r2SCAN+U gives YCrO3 (Pnma) (remark: without scattering by spins) a κL along a at 300 K (BTE, r2SCAN+U) of 9.59 W m-1 K-1, a lattice thermal conductivity along the b axis at 300 K (BTE, r2SCAN+U) of 9.55 W m-1 K-1, a lattice thermal conductivity along the c axis at 300 K (BTE, r2SCAN+U) of 9.68 W m-1 K-1, a lattice thermal conductivity along the most conductive direction at 300 K (BTE, r2SCAN+U) of 9.68 W m-1 K-1 and an average κL at 300 K without isotope scattering (r2SCAN+U, phonon BTE) of 9.64 W m-1 K-1.
r2SCAN+U predicts that La5Mo2O12 (C2) (remark: without scattering by spins) has a κL along a at 300 K (BTE, r2SCAN+U) of 3.87 W m-1 K-1, a lattice thermal conductivity along the b axis at 300 K (BTE, r2SCAN+U) of 4.60 W m-1 K-1, a lattice thermal conductivity along the c axis at 300 K (BTE, r2SCAN+U) of 3.92 W m-1 K-1, a lattice thermal conductivity along the most conductive direction at 300 K (BTE, r2SCAN+U) of 4.88 W m-1 K-1 and an average κL at 300 K without isotope scattering (r2SCAN+U, phonon BTE) of 4.23 W m-1 K-1.
r2SCAN+U+rVV10 gives Hg₂WO₄ (#15) a κL along a at 300 K (BTE, r2SCAN+U) of 2.22 W m-1 K-1, a lattice thermal conductivity along the b axis at 300 K (BTE, r2SCAN+U) of 0.99 W m-1 K-1, a lattice thermal conductivity along the c axis at 300 K (BTE, r2SCAN+U) of 2.58 W m-1 K-1, a four-phonon contribution to the total scattering rate of heat-carrying phonons at 300 K (BTE, r2SCAN+U) of 19.9 %, a thermal-conductivity-weighted median phonon mean free path Λ50 at 300 K (Boltzmann transport, r2SCAN with Hubbard U) of 19.9 nm and an average κL at 300 K without isotope scattering (r2SCAN+U, phonon BTE) of 2.24 W m-1 K-1.
r2SCAN+U predicts that MgCoF₆ (#148) (remark: without scattering by spins) has a κL along a at 300 K (BTE, r2SCAN+U) of 7.78 W m-1 K-1, a lattice thermal conductivity along the b axis at 300 K (BTE, r2SCAN+U) of 7.78 W m-1 K-1, a lattice thermal conductivity along the c axis at 300 K (BTE, r2SCAN+U) of 10.72 W m-1 K-1, a lattice thermal conductivity along the most conductive direction at 300 K (BTE, r2SCAN+U) of 10.72 W m-1 K-1 and an average κL at 300 K without isotope scattering (r2SCAN+U, phonon BTE) of 8.77 W m-1 K-1.